Computed values

Formula & System & Functional & Remark & Result \\
\hline
SiCl$_2$F$_2$* → SiCl$_2$F* + F* on the Si-terminated NiSi$_2$(111) surface & - & r2SCAN+rVV10//rev-vdW-DF2 & the same calculation in rev-vdW-DF2 missed its lab check; DFT didn't follow the whole path & activation energy from the adsorbed reactant 1.07 eV; apparent activation energy relative to the gas-phase reactant 0.72 eV \\
intermediate of the gas-phase ligand exchange Ru(EtCp)2 + Al(CH3)3 → Ru(EtCp)(CH3) + Al(EtCp)(CH3)2 & singlet, both breaking and forming bonds present & ωB97X-D3(BJ) & - & entropy difference ΔS vs. free reactants (298 K, 1 bar) -186.4 J/(mol K); length of the additional Ru-Al bond between the two reactants 2.74 Å; Ru-Al Mayer bond order (extra bond between the reactants) 0.16; length of the additional Ru-H bond between the two reactants 2.12 Å; Ru-H Mayer bond order (extra bond between the reactants) 0.13; sum of Hirshfeld atomic charges Σq over the fragment from reactant 1 0.23 e \\
gas-phase dissociation ZnPh2 → ZnPh + Ph & - & ωB97M-V//ωB97X-D3(BJ) & not checked against measurements & BDE at 0 K 3.58 eV \\
CH$_2$NC(ads) → CHNC(ads) + H(ads) on the Ru(0001) surface & - & rev-vdW-DF2 & - & C-H separation at the saddle point for the dissociating bond 1.57 Å; modulus of the imaginary harmonic frequency of the transition structure on a rigid slab 800 cm-1; transition-state net Bader charge of the adsorbate -0.82 e; zero-point energy correction to the forward activation energy -0.17 eV \\